{"formula": "ZrCu2Sn", "sg": "P6_3/mmc, #194", "case": "neutral H interstitial defect, 32-atom simulation cell", "xc": "GGA-PBEsol", "electronic density of states near the Fermi level (within about 0.4 eV) [states/eV per atom]": 0.361}
{"formula": "Fe3PtPdNi3", "sg": "P4mm", "case": "neutral Ni-on-Fe antisite (next to 4 Fe, 4 Ni and 4 Pd), 32-atom cell", "xc": "r2SCAN+rVV10", "electronic density of states near the Fermi level (within about 0.4 eV) [states/eV per atom]": 0.765, "electron spin polarization in an energy window around EF [%]": -63.19, "total spin moment per cell [Bohr magnetons]": 45.63, "highest spin magnetic moment among all atomic sites [Bohr magnetons]": 3.253}
{"formula": "In6Ga6As11P", "sg": "Amm2", "xc": "MACE-MPA-0 (machine-learned potential)", "volume [Å³/atom]": 27.9}
{"formula": "RbLi2AcBi2", "sg": "P-3m1, #164", "xc": "HSE03", "calculated bandgap energy [eV]": 1.02}
{"formula": "ordered Zr0.8Ti0.2Zn", "sg": "P4/mmm, #123", "case": "(110) surface, 6.9 Å thick layer", "xc": "GGA-PBEsol", "workfunction [eV]": 4.17}
{"formula": "BaVF6", "sg": "R-3m, #166", "xc": "HSE06 hybrid DFT", "formation energy per atom [eV per atom]": -3.55}
{"formula": "Rb2CaZn2Se4", "sg": "C2/m, #12", "xc": "r2SCAN+rVV10", "remark": "doubtful", "mh* (harmonic average over directions) [m_e]": 0.807}
{"formula": "Cr3B2", "sg": "P4/mbm, #127", "case": "(101) surface, 5.1 Å thick layer", "xc": "DFT-LDA", "net magnetic moment μ [Bohr magnetons per atom]": 0.06}
{"formula": "SrMgPtGa2", "sg": "Imm2, #44", "case": "(100) surface, 6.5 Å thick layer", "xc": "TM", "calculated bandgap energy [eV]": 0.00}
{"formula": "Sc6As2PSb3", "sg": "C2/m, #12", "xc": "SOGGA11", "formation energy per atom [eV per atom]": -1.40}
{"formula": "chalcopyrite CuAlS2", "sg": "I-42d", "case": "Ti substituting for Al, 1 in 8", "xc": "PBEsol+DMFT", "maximum dynamically screened moment of a d shell in the paramagnetic state [Bohr magnetons]": 1.018, "highest instantaneous on-site magnetic moment of the d electrons [Bohr magnetons]": 1.545}
{"formula": "chalcopyrite CuBSe2", "sg": "I-42d, #122", "case": "Fe at the Cu position, substitution level 1/8", "xc": "GGA-PBEsol", "total spin moment per cell [Bohr magnetons]": 3, "highest spin magnetic moment among all atomic sites [Bohr magnetons]": 2.476}
{"formula": "Ti6TaIn5", "sg": "Cmmm", "xc": "r2SCAN meta-GGA", "cell parameter a [angstrom]": 4.321, "b [angstrom]": 13.17, "lattice parameter c [angstrom]": 7.890, "density [g/cm3]": 7.709, "average distance from each atom to its closest neighbor [angstrom]": 2.894, "shortest interatomic distance [angstrom]": 2.857}
{"formula": "WRh3", "sg": "Pm-3m", "case": "(311) surface, 10.4 Å film", "xc": "r2SCAN+SOC", "electronic density of states near the Fermi level (within about 0.2 eV) [states/eV per atom]": 0.811}
{"formula": "Ta3Mo3C4", "sg": "P4mm, #99", "case": "(110) surface, 6.6 Å thick layer", "xc": "r2SCAN meta-GGA", "electronic density of states near the Fermi level (within about 0.2 eV) [states/eV per atom]": 0.488}
{"formula": "Tl4NiPtBr8", "sg": "I4/mmm, #139", "xc": "GGA-PBEsol", "formation energy per atom [eV per atom]": -0.68}